formula & symmetry & method & result \\
\hline
ErDyCl6 & C2 & r2SCAN+rVV10 shifted to the HSE06 gap & n(589 nm, E ⊥ ab) 1.74; refractive index n_a at 589 nm 1.77; refractive index along the b axis at 589 nm 1.77 \\
NiCo3Hf2 & R-3m & r2SCAN meta-GGA & Hf 5d projected DOS at the Fermi level (states/eV per Hf atom) 0.63; Co 3d projected DOS at the Fermi level (states/eV per Co atom) 0.69; Ni 3d projected DOS at the Fermi level (states/eV per Ni atom) 0.35 \\
Ga2InAgSc4 & R-3m & r2SCAN meta-GGA & ε_2 at 0.5 eV excluding the intraband (Drude) term 22; ε_2 at 0.75 eV excluding the intraband (Drude) term 16; ε_2 at 1 eV excluding the intraband (Drude) term 25; ε_2 at 1.25 eV excluding the intraband (Drude) term 27; ε_2 at 1.5 eV excluding the intraband (Drude) term 28; ε_2 at 2 eV excluding the intraband (Drude) term 20 \\
Pd3CeRb2S6 & Fmmm & r2SCAN+rVV10 & electric field gradient (EFG) V_zz at cerium nuclei -6.96 ×10²¹ V/m²; (V_xx − V_yy)/V_zz at the Ce site 0.16 \\
AgNiTi4 & P4/mmm & r2SCAN meta-GGA & average QTAIM charge of Ti 0.61 e; average QTAIM charge of Ni -1.44 e; average QTAIM charge of Ag -1.01 e \\
AgC4N3 & Ima2 & r2SCAN+rVV10 & K/G 6.91; longitudinal sound velocity 3.55 km/s; transverse wave speed c_T 1.24 km/s; average sound velocity 1.41 km/s; Debye temperature (Θ_D) 170 K; minimum lattice thermal conductivity 0.56 W m⁻¹ K⁻¹ \\
Ir4Ni & R-3m & r2SCAN meta-GGA & average spin moment per Ni atom including induced moments 0.84 μB \\
PdNbTe2 & P21/c & r2SCAN+rVV10 & N(E_F) including spin-orbit coupling 0.35 per eV per atom \\